Task: estimate the hybrid DFT (HSE06) result for the orthorhombic SnLi₂K₂Te₄(110) surface [Fmm2] (4.3 Å film).
Answer: electron affinity 3.45 eV

Task: estimate the hybrid DFT (HSE06) result for Cl substituting for S in a sheet of TiS2 (1 in 24).
Answer: work function 5.38 eV

Q: What does HSEsol give for a (100) film of Tl2HSBr (about 12 Å thick (on the ordered crystal's own axes), with K for the outermost Tl)?
A: The calculated band gap is 2.66 eV.

Task: estimate the DFT (LDA) result for a sheet of Ti2Sn2SSe7 [Cm] (1 layer).
Answer: density of states within about 0.2 eV of the Fermi level 0.206 states/eV per atom

Q: What does hybrid DFT (HSE06) give for a neutral gold monovacancy (site 4 of 4) in trigonal InAgAu [P3m1] (48-atom cell, from the pure elements) (remark: doubtful: it includes the strain energy of another functional's geometry)?
A: The formation energy is 0.43 eV.

Q: What does DFT (r2SCAN) give for neutral antisite gallium on the cobalt sublattice (next to 3 Ga and 6 Zr) in hexagonal Ga₄Co₂Zr₃ [P6̄] (27-atom cell)?
A: The density of states within about 0.4 eV of the Fermi level is 0.386 states/eV per atom.

Q: What does hybrid DFT (HSE06) give for In substituting for Zn (site 2 of 3) in Cd3Zn3Se2Te4 [P3m1] (1 in 9) (remark: doubtful: it includes the strain energy of another functional's geometry)?
A: The substitution energy is 1.35 eV.

Task: estimate the DFT (r2SCAN) result for the orthorhombic Pd₁₁V(010) surface [Cmmm] (5.8 Å film).
Answer: mean distance to the nearest neighbour 2.672 Å, distance between the film's outermost nuclei 3.817 Å and shortest distance between two atoms 2.646 Å

Q: What does DFT (r2SCAN) give for monoclinic In₂TlRbCl₄ [P2/m] (remark: doubtful)?
A: The hole mass (harmonic mean over directions) is 0.451 m_e.

Q: What does DFT (r2SCAN) give for monoclinic CdCu₂SiSSe₃ [Cm]?
A: The hole mass (harmonic mean over directions) is 0.387 m_e.

Q: What does HISS give for the (110) surface of FePt5Zn4 [P4/mmm] (4.0 Å film)?
A: The calculated band gap is 0.00 eV.

Task: estimate the HISS result for the monoclinic HfCu₂Ba₂S₅(010) surface [C2/m] (7.8 Å film).
Answer: calculated band gap 2.64 eV